Computed values

When monoclinic GaZnAgS3 (Cm) is calculated with DD-RSH-CAM with spin-orbit coupling, the theoretical band gap is 2.49 eV.